First-principles data

Task: estimate the r²SCAN+SOC result for LaAg2(1 1 0) (Imma) (8.0 Å slab) (remark: doubtful: it includes the strain energy of another functional's geometry).
Answer: E_surf 1.01 J/m^2

Q: What does PBEsol give for magnesium metagermanate(1 0 0) (C2/m) (11.6 Å slab) (remark: doubtful: it includes the strain energy of another functional's geometry)?
A: The E_surf is 0.85 J/m^2.

Q: What does PET-OMat-S (machine-learned potential) give for Zr3RuW2Si3(0 1 0) (Amm2) (18.3 Å slab)?
A: The E_surf is 2.49 J/m^2.

Q: What does PBEsol give for Sc2InN3(0 0 1) (Immm) (19.2 Å slab)?
A: The E_surf is 2.75 J/m^2.

Q: What does r²SCAN give for CdHgTe2(11-20) (R3m) (4.7 Å slab)?
A: The E_surf is 0.17 J/m^2.

Task: estimate the PBEsol result for α-titanium(0001) (18.6 Å slab) (remark: doubtful: it includes the strain energy of another functional's geometry).
Answer: E_surf 2.26 J/m^2
When Ti (P63/mmc) is measured, the mean surface energy is 1.7 J/m².

Task: estimate the WC result for NbVC(11-20) (P3m1) (6.0 Å slab) (remark: doubtful: it includes the strain energy of another functional's geometry).
Answer: E_surf 3.53 J/m^2

Task: estimate the r²SCAN result for chalcopyrite cadmium germanium phosphide(1 1 0) (6.1 Å slab) (remark: doubtful: it includes the strain energy of another functional's geometry).
Answer: E_surf 0.74 J/m^2